DFT results

| Formula | Symmetry | Case | Theory | Result |
|---|---|---|---|---|
| LaTaO4 | Cmc21 | +3% biaxial strain in the (001) plane, other dimensions held | PET-MAD-S 1.6 (machine-learned potential) | strain energy E_s 23.09 meV per atom; avg. in-plane stress (+ = tension) 8.430 GPa |
| ordered Mg0.75Hg0.25O | Cmmm, orthorhombic | -2.25% biaxial strain in (100), no Poisson relaxation | PET-OMAD-S (machine-learned potential) | strain energy E_s 11.92 meV per atom; avg. in-plane stress (+ = tension) -8.276 GPa |
| high quartz (SiO2) | - | uniaxial [11-20] strain of +2%, laterally clamped | PBE | strain energy E_s 3.189 meV per atom; uniaxial normal stress (compression negative) 3.946 GPa |
| C15 V2Zr | - | +1.2% biaxial strain parallel to (001) | MACE-MPA-0 (machine-learned potential) | strain energy E_s 1.333 meV per atom; avg. in-plane stress (+ = tension) 1.047 GPa |